crystal	case	functional	remark	(+1/0) charge transition level above the VBM of GaN [eV]
an N dangling bond (backed by three Ga) with added OH near the interface of Si3N4 on the polar faces of GaN	1.0 Å into the GaN from interface 2, the N face, (000-1), of GaN against Si3N4	HISS	one site in one model; the glass itself may hold the carrier; a lower structure may be missing; a nearby site is lower; a lower state of another sort isn't counted; its depth differs with its charge; the same calculation in HSE06 missed its lab check	0.77